Simulation summary

crystal, space group, functional, result
CrB-type ScSi, -, r2SCAN, elastic tensor component C44 51.6 GPa; elastic tensor component C55 117 GPa; elastic tensor component C66 65.9 GPa
monoclinic ordered LaMg₁.₅Zn₀.₅Ni, "Cm, No. 8", r2SCAN, elastic tensor component C44 52.0 GPa; elastic tensor component C55 35.2 GPa; elastic tensor component C66 9.8 GPa; elastic tensor component C15 3.2 GPa; elastic tensor component C25 -2.6 GPa; elastic tensor component C35 1.7 GPa
cubic Cd₃CaRb₄F₁₂, "Im3̄m, No. 229", r2SCAN, elastic tensor component C11 123 GPa; elastic tensor component C12 32.9 GPa; elastic tensor component C44 19.0 GPa
Ti4V, P-1, r2SCAN, elastic tensor component C44 42.0 GPa; elastic tensor component C55 31.6 GPa; elastic tensor component C66 38.3 GPa; elastic tensor component C14 3.0 GPa; elastic tensor component C15 15.8 GPa; elastic tensor component C16 -13.7 GPa
rhombohedral CrIn₂ScS₆, "R3, No. 146", r2SCAN, elastic tensor component C15 -0.3 GPa
monoclinic HfSrS₃, "C2/m, No. 12", r2SCAN, elastic tensor component C46 0.1 GPa
tetragonal PdNiSrAs₂, "I4/mmm, No. 139", r2SCAN, elastic tensor component C11 146 GPa; elastic tensor component C12 78.6 GPa; elastic tensor component C13 69.0 GPa; elastic tensor component C33 174 GPa; elastic tensor component C44 54.3 GPa; elastic tensor component C66 38.5 GPa
orthorhombic Co₂Y₃Ge₃, "Cmcm, No. 63", r2SCAN, elastic tensor component C44 59.3 GPa; elastic tensor component C55 66.5 GPa; elastic tensor component C66 74.3 GPa
monoclinic Bi₂BaS₄, "Cc, No. 9", r2SCAN+rVV10, elastic tensor component C11 60.2 GPa; elastic tensor component C12 13.6 GPa; elastic tensor component C13 10.2 GPa; elastic tensor component C22 47.4 GPa; elastic tensor component C23 29.6 GPa; elastic tensor component C33 42.6 GPa
NiCoF4, Cmmm, r2SCAN+U, elastic tensor component C44 40.1 GPa; elastic tensor component C55 43.8 GPa; elastic tensor component C66 7.5 GPa
Y3Pt2Si3, Cmcm, r2SCAN, elastic tensor component C44 60.2 GPa; elastic tensor component C55 74.4 GPa; elastic tensor component C66 73.3 GPa
C15H26Br2N2Zn, P1, r2SCAN+rVV10, elastic tensor component C45 -0.5 GPa; elastic tensor component C46 -0.2 GPa; elastic tensor component C56 1.2 GPa
tetragonal GaPt₅Sc, "P4/mmm, No. 123", r2SCAN, elastic tensor component C11 292 GPa; elastic tensor component C12 169 GPa; elastic tensor component C13 154 GPa; elastic tensor component C33 258 GPa; elastic tensor component C44 92.2 GPa; elastic tensor component C66 118 GPa
rhombohedral InNb₂C, "R3m, No. 160", r2SCAN, elastic tensor component C11 313 GPa; elastic tensor component C12 80.0 GPa; elastic tensor component C13 111 GPa; elastic tensor component C33 295 GPa; elastic tensor component C44 109 GPa; elastic tensor component C14 -15.1 GPa
tetragonal Ir₃NiSc₄, "I4/mmm, No. 139", r2SCAN, elastic tensor component C11 249 GPa; elastic tensor component C12 99.0 GPa; elastic tensor component C13 136 GPa; elastic tensor component C33 213 GPa; elastic tensor component C44 78.9 GPa; elastic tensor component C66 67.9 GPa
monoclinic Na₂Mn₂(C₂O₄)₃·2H₂O, "P2₁/c, No. 14", r2SCAN+U+rVV10, elastic tensor component C11 98.4 GPa; elastic tensor component C12 35.2 GPa; elastic tensor component C13 17.5 GPa; elastic tensor component C22 65.5 GPa; elastic tensor component C23 23.8 GPa; elastic tensor component C33 29.0 GPa